Calculated properties

crystal  theory  high-frequency dielectric constant  lattice contribution to the static dielectric constant  n  double refraction  optical reflectivity at photon energies below Eg  electronic polarizability αe [Å³ per formula unit]
t-Na3SbS4  r2SCAN  4.28  8.43  2.07  0.016  0.121  23.3